First-principles data

Formula	Case	Functional	Remark	Reactive adsorption energy from the gas (negative if exothermic) [eV]
CF3COOH adsorbed on bare monoclinic HfO2(-111)	coverage 0.76 per nm², reacted: split into C2O2F3 (on Hf) and H (on O), 1 O-H bond opened	rev-vdW-DF2//r2SCAN+rVV10	not checked against measurements; other products may be lower	-2.70
trisilylamine adsorbed on chlorinated rutile TiO2(110), with 2.6 terminal Cl and 2.6 bridging Cl per nm²	coverage 0.87 per nm², reacted: split into Si2NH7 (unbound) and SiH2Cl (with Cl from the surface, on O), 1 Si-N and 1 Si-H bonds opened and 1 N-H bond formed	HSE06-D3//r2SCAN+rVV10	not checked against measurements; electrons probably enter the slab's conduction band, so it's sensitive to the cell and method; depends on the slab's thickness; other products may be lower	-1.92